With LDA, we obtain for HfNbSn (space group No. 139) a DOS near EF (about ±0.2 eV) of 0.519 states/eV per atom.
With GGA-PBEsol, we obtain for the (001) surface of CoNiSi2 (space group P21) (8.8 Å film) a DOS near EF (about ±0.2 eV) of 0.496 states/eV per atom.
Calculations on the (10-11) surface of Cu2SnP2 (space group P-3m1) (11.8 Å film) with HSE yield a DOS near EF (about ±0.2 eV) of 0.318 states/eV per atom.
With HSE, we obtain for a thin film exposing the (001) face of Mg2Pd2Ga3 (~12 Å thick, indexed on the ordered crystal's axes, outermost Ga replaced by In) a DOS near EF (about ±0.2 eV) of 0.399 states/eV per atom.